DFT results

We ran transition-state theory on ωB97M(2)//PBE0-D3(BJ) with Lindemann falloff on the gas-phase reaction AlH2(EtCp) → AlH2(CH3) + cyclo[C(CH2)CHCHCHCH] (remark: the same calculation in ωB97M-V missed its lab check on main-group rates; a bond opens before this saddle, over an unknown barrier) and found that its decadic logarithm of the maximum rate coefficient in s⁻¹ at 300 °C in 100 Pa of N2 is -6.6.

We ran a collision-limit estimate on r²SCAN-D4//PBE0-D3(BJ) with Lindemann falloff on the gas-phase reaction Al(CH3O)I2 → AlI2 + CH3O (remark: not checked against measurements) and found that its decadic logarithm of the maximum rate coefficient in s⁻¹ at 300 °C in 100 Pa of N2 is -20.1.

When the gas-phase reaction CH3CH2OH → CH2OH + CH3 is calculated with a collision-limit estimate on ωB97M(2)//PBE0-D3(BJ) with Lindemann falloff (remark: not checked against measurements), the decadic logarithm of the maximum rate coefficient in s⁻¹ at 300 °C in 100 Pa of N2 is -15.2.

We ran a collision-limit estimate on PBE0-D3(BJ) with Lindemann falloff on the gas-phase reaction MoCl3 → MoCl2 + Cl (remark: not checked against measurements) and found that its decadic logarithm of the maximum rate coefficient in s⁻¹ at 300 °C in 100 Pa of N2 is -21.3.

When the gas-phase reaction Ni(tmeda)Cl2 → Ni(CH3N(CH2)CH2CH2N(CH3)CH3)Cl + HCl (tmeda: tetramethylethylenediamine) is calculated with transition-state theory on ωB97M(2)//PBE0-D3(BJ) with Lindemann falloff (remark: the same calculation in ωB97M-V missed its lab check on main-group rates; the saddle lies below the separated products; a ground state's spin is unsure; a bond opens before this saddle, over an unknown barrier), the decadic logarithm of the maximum rate coefficient in s⁻¹ at 300 °C in 100 Pa of N2 is -5.9.

We ran a collision-limit estimate on CCSD(T)//PBE0-D3(BJ) with Lindemann falloff on the gas-phase reaction AlH2F → AlH2 + F (remark: not checked against measurements) and found that its decadic logarithm of the maximum rate coefficient in s⁻¹ at 300 °C in 100 Pa of N2 is -46.9.

When the gas-phase reaction NiCl2 → NiCl + Cl is calculated with a collision-limit estimate on CCSD(T)//PBE0-D3(BJ) with Lindemann falloff (remark: not checked against measurements; the program warned about an electronic state; a large T1 diagnostic), the decadic logarithm of the maximum rate coefficient in s⁻¹ at 300 °C in 100 Pa of N2 is -22.3.

When the gas-phase reaction CH3CHCHN(CH3)CH3 → CH3CHCHNCH3 + CH3 is calculated with a collision-limit estimate on ωB97M-V//PBE0-D3(BJ) with Lindemann falloff (remark: not checked against measurements), the decadic logarithm of the maximum rate coefficient in s⁻¹ at 300 °C in 100 Pa of N2 is -6.3.

We ran a collision-limit estimate on ωB97M-V//PBE0-D3(BJ) with Lindemann falloff on the gas-phase reaction Ru(MeCp)2 → Ru(MeCp) + MeCp (remark: not checked against measurements; unsure, as CCSD(T) disagrees) and found that its decadic logarithm of the maximum rate coefficient in s⁻¹ at 300 °C in 100 Pa of N2 is -30.0.

We ran a collision-limit estimate on PBE0-D3(BJ) with Lindemann falloff on the gas-phase reaction Nb((CH3)3CN)(N(CH3)2)3 → Nb(N(CH3)2)3 + (CH3)3CN (remark: not checked against measurements; a species has a lower, rearranged form) and found that its decadic logarithm of the maximum rate coefficient in s⁻¹ at 300 °C in 100 Pa of N2 is -27.3.

We ran a collision-limit estimate on ωB97M-V//PBE0-D3(BJ) with Lindemann falloff on the gas-phase reaction Al(CH3CH(CH2)CH3)2Br → Al(CH3CH(CH2)CH3)(CH3CHCH2)Br + CH3 (remark: not checked against measurements) and found that its decadic logarithm of the maximum rate coefficient in s⁻¹ at 300 °C in 100 Pa of N2 is -10.4.

We ran a collision-limit estimate on ωB97M(2)//PBE0-D3(BJ) with Lindemann falloff on the gas-phase reaction Al(CH3CH(CH2)CH3)2Cp → Al(CH3CH(CH2)CH3)(CH3CHCH2)Cp + CH3 (remark: not checked against measurements) and found that its decadic logarithm of the maximum rate coefficient in s⁻¹ at 300 °C in 100 Pa of N2 is -12.2.

We ran a collision-limit estimate on r²SCAN-D4//PBE0-D3(BJ) with Lindemann falloff on the gas-phase reaction WOBr3 → WBr3 + O (remark: not checked against measurements) and found that its decadic logarithm of the maximum rate coefficient in s⁻¹ at 300 °C in 100 Pa of N2 is -46.6.

When the gas-phase reaction Al(CH3)2Cp → Al(CH3)Cp + CH3 is calculated with a collision-limit estimate on ωB97M-V//PBE0-D3(BJ) with Lindemann falloff (remark: not checked against measurements), the decadic logarithm of the maximum rate coefficient in s⁻¹ at 300 °C in 100 Pa of N2 is -12.2.

We ran a collision-limit estimate on ωB97M-V//PBE0-D3(BJ) with Lindemann falloff on the gas-phase reaction NCCHO → NCCO + H (remark: not checked against measurements) and found that its decadic logarithm of the maximum rate coefficient in s⁻¹ at 300 °C in 100 Pa of N2 is -20.3.

We ran a collision-limit estimate on r²SCAN-D4//PBE0-D3(BJ) with Lindemann falloff on the gas-phase reaction CH3CH(OH)CH2NCH2 → CH3CH(CH2)OH + CH2N (remark: not checked against measurements) and found that its decadic logarithm of the maximum rate coefficient in s⁻¹ at 300 °C in 100 Pa of N2 is -5.9.